Computed values

compound & symmetry & case & method & result \\
\hline
LaAgZn$_{2}$(100) slab & Pnma & 10.5 Å thick film & BLYP & work function φ 2.30 eV \\
Sc$_{6}$GeTe$_{2}$S$_{3}$ & C2 & - & DFT-r2SCAN & calculated E$_{gap}$ 0.00 eV \\
CrRu3 & Pmmn & (001) surface, 9.2 Å film & r²SCAN+rVV10 & γ$_{surf}$ 3.12 J m-2 \\
Mg$_{3}$Zr$_{4}$ & - & thin (101)-oriented layer, t$_{film}$ ≈ 9 Å, surface ∥ parent {771}_cubic & DFT-r2SCAN & density of states N(E) averaged over approximately E$_{F}$ ± 0.2 eV 1.039 states/eV per atom \\
ZnInAsSe(11$\bar{2}$0) slab & R3m & 4.2 Å thick film & DFT-r2SCAN & γ$_{surf}$ 0.39 J m-2 \\
Ba4Ag2O & P21/m & neutral Ba vacancy (14-fold site), 28-atom cell & HISS & density of states N(E) averaged over approximately E$_{F}$ ± 0.4 eV 0.574 states/eV per atom \\
Ag1 O3 Se1 & - & neutral vacancy on the O sublattice (VO) (3-fold site) in a sheet, 20-site supercell & DFT-HSE06 & density of states N(E) averaged over approximately E$_{F}$ ± 0.4 eV 0.251 states/eV per atom \\
AuSnInSe$_{3}$(110) slab & Cmcm & 11.5 Å thick film & DFT-r2SCAN & calculated lowest direct band-gap energy E$_{dir}$ 0.766 eV \\